DFT results

Calculations on monoclinic Cd₃Ag₂Au₄ [C2/m] ((010)-plane biaxial strain: -0.8%) with DFT-PBEsol yield a density of states within about 0.2 eV of the Fermi energy of 0.315 states/eV per atom, a strain energy per atom of 0.968 meV per atom and an average in-plane stress (σ_xx + σ_yy)/2 (tensile > 0) of -1.174 GPa.

With PET-MAD-S 1.6 (machine-learned potential), we obtain for tetragonal ZnAuAgSiS₄ [I4̄] a cell volume per atom of 21 Å3/atom.